First-principles data

cubic BAs (space group F$\bar{4}$3m), vanadium substitutional on B, net spin 2 μB at charge 0 and 3 μB at charge -1, in a metastable form at charge -1; DD-r2SCAN; transition level above valence band (0/-1) 1.66 eV; transition level below conduction band (0/-1) 0.22 eV
zircon-type HfSiO$_{4}$, point defect $\mathrm{Er_{Hf}}$; DD-RSH-CAM (remark: a lower state may be missing; a charge may not be stable; the carriers may be the host's own; this method missed its lab check; 4f levels left out); transition level above valence band (+1/0) 1.36 eV; transition level below conduction band (+1/0) 7.53 eV
monoclinic HfO2 (space group P21/c), In on Hf's site next to Mg on Hf's site, in its lowest form at each charge; DD-r2SCAN (remark: the pair may not be bound; its two charges lie on unlike sites or axes; not checked against measurements); transition level above valence band (-1/-3) 2.12 eV; pressure coefficient of the transition level's height above the valence band (-1/-3) 14 meV/GPa; pressure coefficient of the transition level's depth below the conduction band (-1/-3) -6 meV/GPa
monoclinic Ga$_{2}$O$_{3}$, point defect $\mathrm{Se_{O}}$, on the O site with 3 Ga neighbours at a mean 1.91 Å, net spin 1 μB at charge +3 and 0 μB at charge +2; DD-r2SCAN (remark: one charge is never the lowest (negative U)); transition level above valence band (+3/+2) 1.39 eV; transition level below conduction band (+3/+2) 4.15 eV
freestanding 2H-WSe$_{2}$ (monolayer, 2% biaxial tensile strain) with one adsorbed Au atom; dielectric-dependent range-separated hybrid r2SCAN (remark: such values missed their lab check); transition level above valence band (+1/0) 0.47 eV; transition level below conduction band (+1/0) 1.82 eV; transition level relative to the vacuum level (+1/0) -5.38 eV; transition level above valence band (0/-1) 1.94 eV; transition level below conduction band (0/-1) 0.35 eV; transition level relative to the vacuum level (0/-1) -3.91 eV
zincblende ZnS, point defect $\mathrm{Ag_{Zn}}$, in its lowest form at each charge; HSE06 (remark: not checked against measurements); transition level above valence band (0/-1) 0.60 eV; pressure coefficient of the transition level's height above the valence band (0/-1) 5 meV/GPa; pressure coefficient of the transition level's depth below the conduction band (0/-1) 59 meV/GPa; vs observed: ZnS (phase not stated): defect level above the valence band = 0.8 eV (for Ag, acceptor, approximate)
an adatom of Ni on free-standing monolayer WS2 (2H) under 4% biaxial tension; r2SCAN+rVV10 (remark: such values missed their lab check); transition level above valence band (+1/0) -0.23 eV; transition level below conduction band (+1/0) 1.24 eV; transition level relative to the vacuum level (+1/0) -5.92 eV
ferroelectric LiNbO$_{3}$ (space group R3c), point defect $\mathrm{Mo_{i}}$; r2SCAN with HSE06 band edges (remark: a lower state may be missing; less sure for a partly filled d or f shell; the host's gap is unsure; the guest may have taken a host atom's site); transition level above valence band (+3/+2) 3.86 eV; transition level below conduction band (+3/+2) 1.17 eV; transition level above valence band (+2/0) 3.91 eV; transition level below conduction band (+2/0) 1.12 eV
ordered Hf$_{0.5}$Zr$_{0.5}$O$_{2}$ (space group Pc), ($\mathrm{F_{O}}$–$\mathrm{La_{Hf}}$) defect complex, an ordered alloy, in its lowest form at each charge; HSE06 (remark: its two charges lie on unlike sites or axes; not checked against measurements); transition level above valence band (0/-1) 5.28 eV; pressure coefficient of the transition level's height above the valence band (0/-1) 16 meV/GPa; pressure coefficient of the transition level's depth below the conduction band (0/-1) -5 meV/GPa
monoclinic As$_{2}$Se$_{3}$ (space group P2$_{1}$/c), point defect $\mathrm{C_{Se}}$, on the 4e site with 2 As neighbours at a mean 2.41 Å; DD-RSH-CAM (remark: a lower state may be missing); transition level above valence band (+2/0) 0.30 eV; transition level below conduction band (+2/0) 1.85 eV
rhombohedral LaAlO$_{3}$, vanadium substitutional on Al, in its lowest form at each charge; DD-r2SCAN (remark: not checked against measurements); transition level above valence band (+2/+1) 1.87 eV
BN (space group F-43m), Cr on B's site, net spin 2 μB at charge +1 and 3 μB at charge 0; r2SCAN (remark: this method missed its lab check); transition level above valence band (+1/0) 2.52 eV; transition level below conduction band (+1/0) 2.47 eV
wurtzite GaN (space group P6$_{3}$mc), ($\mathrm{As_{N}}$–$\mathrm{Cd_{Ga}}$) defect complex, in its lowest form at each charge; r2SCAN (remark: its two charges lie on unlike sites or axes; not checked against measurements); transition level above valence band (+1/0) 0.11 eV; pressure coefficient of the transition level's height above the valence band (+1/0) -1 meV/GPa; pressure coefficient of the transition level's depth below the conduction band (+1/0) 37 meV/GPa
zincblende Ge$_{0.5}$Si$_{0.5}$, point defect $\mathrm{Nb_{Si}}$; G0W0 from r2SCAN + r2SCAN relaxation energies (remark: less sure for a partly filled d or f shell; not converged with the cell's size; not checked against measurements); transition level above valence band (+1/0) 0.27 eV
ordered Ga$_{0.875}$Al$_{0.125}$As (space group F$\bar{4}$3m), point defect $\mathrm{Zn_{i}}$, an ordered alloy; r2SCAN with HSE06 band edges (remark: a lower state may be missing; spin-orbit coupling matters here, and is left out); transition level above valence band (+2/+1) 0.96 eV; transition level below conduction band (+2/+1) 0.53 eV
Zn2SnO4 (space group P4122), Ti on Zn's site, on the 4a site with 6 O neighbours at a mean 2.13 Å; r2SCAN with HSE06 band edges + a polaron self-interaction correction (remark: less sure for a partly filled d or f shell; the host's gap may be too narrow; this method missed its lab check); transition level above valence band (+2/+1) 2.39 eV; transition level below conduction band (+2/+1) 0.88 eV
cubic Y$_{2}$O$_{3}$, ($\mathrm{Al_{Y}}$–$\mathrm{Zr_{Y}}$) defect complex, in its lowest form at each charge; r2SCAN (remark: its two charges lie on unlike sites or axes; not checked against measurements); transition level above valence band (+1/0) 4.24 eV; pressure coefficient of the transition level's height above the valence band (+1/0) 12 meV/GPa; pressure coefficient of the transition level's depth below the conduction band (+1/0) 15 meV/GPa
wurtzite AlN (space group P6$_{3}$mc), point defect $\mathrm{Pd_{Al}}$, net spin 2 μB at charge -1 and 1 μB at charge -2; HSE06; transition level above valence band (-1/-2) 3.50 eV; transition level below conduction band (-1/-2) 2.09 eV
cubic Sc2O3 (space group Ia-3), interstitial Ni; HSE06 (remark: a lower state may be missing; less sure for a partly filled d or f shell; a charge may not be stable; the host's gap may be too narrow; this method missed its lab check); transition level above valence band (+3/+2) 0.40 eV; transition level below conduction band (+3/+2) 5.31 eV
adjacent substitutional niobium (on the molybdenum site) and fluorine (on the sulfur site) in free-standing monolayer 2H-MoS$_{2}$; r2SCAN+rVV10+SOC (remark: such values missed their lab check); transition level above valence band (0/-1) 1.80 eV; transition level below conduction band (0/-1) -0.07 eV; transition level relative to the vacuum level (0/-1) -4.32 eV
ordered Mg$_{0.5}$Zn$_{0.5}$Se (space group P$\bar{4}$m2), point defect $\mathrm{Ga_{Zn}}$, an ordered alloy; DD-RSH-CAM (remark: a lower state may be missing; this method missed its lab check); transition level above valence band (+1/-1) 3.33 eV; transition level below conduction band (+1/-1) 0.42 eV
diamond cubic Si (space group Fd-3m), As on Si's site next to interstitial N, net spin 1 μB at charge +1 and 0 μB at charge 0; DD-r2SCAN (remark: one charge is never the lowest (negative U)); transition level above valence band (+1/0) 0.09 eV; transition level below conduction band (+1/0) 1.06 eV
an extra Co atom in amorphous Ge2As3Se5, mean over cells' lowest sites; DD-PBE0 on r2SCAN geometries (remark: not checked against measurements; a learned potential made the glass; the guest binds to a flaw of the glass in some cells; charge or spin leaves the guest in some cells; inside a band); transition level above valence band (+3/+2) -0.31 eV
interstitial W atom in fluorinated silicate glass (SiOF) containing 7% F, mean over cells' lowest sites; PBEsol on r2SCAN geometries (remark: not checked against measurements; the glass is a bond-switching model); transition level above valence band (+3/+2) 0.52 eV; transition level above valence band (+2/+1) 1.66 eV
zincblende AlP (space group F$\bar{4}$3m), point defect $\mathrm{Ba_{Al}}$; DD-RSH-CAM (remark: this method missed its lab check); transition level above valence band (0/-1) 1.44 eV; transition level below conduction band (0/-1) 1.05 eV
clausthalite (PbSe), point defect $\mathrm{As_{i}}$; r2SCAN+rVV10 with HSE06 band edges (remark: a lower state may be missing; spin-orbit coupling matters here, and is left out; a charge may not be stable; this method missed its lab check); transition level above valence band (+3/+1) 0.14 eV; transition level below conduction band (+3/+1) 0.58 eV
CuAu-type In$_{0.5}$Ga$_{0.5}$As, point defect $\mathrm{As_{Ga}}$, net spin 1 μB at charge +1 and 0 μB at charge 0; HSE06; transition level above valence band (+1/0) 0.56 eV; transition level below conduction band (+1/0) 0.06 eV
4H-SiC, S substitutional on C paired with a vanadium substitutional on Si, in its lowest form at each charge; DD-r2SCAN (remark: not checked against measurements); transition level above valence band (+2/+1) 1.08 eV; pressure coefficient of the transition level's height above the valence band (+2/+1) 11 meV/GPa; pressure coefficient of the transition level's depth below the conduction band (+2/+1) -7 meV/GPa
zincblende ZnSe (space group F$\bar{4}$3m), point defect $\mathrm{Rh_{Zn}}$; r2SCAN with HSE06 band edges (remark: less sure for a partly filled d or f shell; the host's gap may be too narrow); transition level above valence band (+1/0) 0.52 eV; transition level below conduction band (+1/0) 1.90 eV; transition level above valence band (0/-1) 1.92 eV; transition level below conduction band (0/-1) 0.50 eV
galena (PbS) (space group Fm$\bar{3}$m), point defect $\mathrm{As_{S}}$; HSE06 + a hydrogenic model with r2SCAN's band mass (remark: spin-orbit coupling matters here, and is left out; this method missed its lab check); transition level above valence band (0/-1) 0.00 eV; transition level below conduction band (0/-1) 0.80 eV
interstitial Au atom in fluorinated silicate glass (SiOF) containing 7% F, mean over cells' lowest sites; PBEsol on r2SCAN geometries (remark: not checked against measurements; the glass is a bond-switching model; inside a band); transition level above valence band (+2/+1) -0.98 eV
ordered In$_{0.5}$Al$_{0.5}$P (space group P$\bar{4}$m2), point defect $\mathrm{Li_{In}}$; r2SCAN with HSE06 band edges + a polaron self-interaction correction (remark: may be too deep); transition level above valence band (-1/-2) 0.65 eV; transition level below conduction band (-1/-2) 1.61 eV